DFT results

When H2O2 adsorbed on hydroxylated monoclinic HfO2(-111), with 2.3 terminal OH and 2.3 bridging OH per nm² (coverage 0.76 per nm², intact) is calculated with r2SCAN+rVV10, the minimum O-Hf distance between adsorbate O and surface Hf is 2.30 Å, the shortest hydrogen-to-acceptor distance, O-H···O, with the H from the adsorbate is 1.57 Å, the maximum adsorption-induced O–H bond length change is 0.057 Å and the maximum adsorption-induced O–O bond length change is -0.001 Å.